{"formula": "4H-SiC", "sg": "P6_3mc", "case": "substitutional chromium impurity at the silicon site (Cr_Si), 4H polytype, charge 0, spin 1, on the quasi-cubic site of Si, about C3v symmetry, nucleus: C with 3 Si at 1.87 to 1.88 Å and 1 Cr at 1.94 Å, 1.94 Å from the atom with the most spin, mean of 3 alike", "xc": "DD-PBE0 on HSE06 geometries", "¹³C isotropic hyperfine parameter a_iso [MHz]": -19.3, "¹³C anisotropic hyperfine parameter b (A∥ = a + 2b) [MHz]": -1.19, "spin density integrated over the atom's Voronoi cell [electrons]": -0.053}